Ir5In2Sn5 in No. 107, neutral missing Sn atom (site 1 of 2), calculated in a cell of 36 atoms / HSE06 hybrid DFT (remark: doubtful: the average over energy may be far from the value at the Fermi level itself, and can even change the other way) / density of states within about 0.4 eV of the Fermi level: 0.298 states/eV per atom
WNi6Ga in P4/mmm, In substituting for Ga, 1 in 4 / r²SCAN+SOC / density of states within about 0.4 eV of the Fermi level: 0.694 states/eV per atom
Nb8CN4 in No. 123, P substituting for N, 12.5% P-doped / DFT-LDA / density of states within about 0.4 eV of the Fermi level: 0.571 states/eV per atom
BaLa4Mg in P4/mmm / r²SCAN+SOC / density of states within about 0.4 eV of the Fermi level: 1.327 states/eV per atom
ordered Ge0.5Si5.5C in No. 8, neutral missing C atom (site 1 of 2), calculated in a cell of 28 atoms / HISS (remark: doubtful: a label or description may not fit the structure that was computed) / density of states within about 0.4 eV of the Fermi level: 0.094 states/eV per atom
Sc2Pt9Zn in P4/mmm, neutral H interstitial, 24-atom cell / DFT (PBEsol) / density of states within about 0.4 eV of the Fermi level: 0.600 states/eV per atom
FePtNi in No. 99, neutral Pt on the Fe site (14-fold site), calculated in a cell of 24 atoms / r2SCAN meta-GGA / density of states within about 0.4 eV of the Fermi level: 0.877 states/eV per atom / spin polarisation near the Fermi level: -60.75 % / net spin moment of the cell: 29.91 μB / largest spin moment on one atom: 3.171 μB
ZrIrP in P31m, Ru substituting for Ir, 1 in 9 / optB88-vdW / density of states within about 0.4 eV of the Fermi level: 0.544 states/eV per atom